DFT results

compound & system & method & ionization potential (IP) [eV] \\
\hline
ScI$_{3}$ & Y replacing Sc in a sheet, sublattice concentration 1/8 & DFT (r2SCAN) & 6.65 \\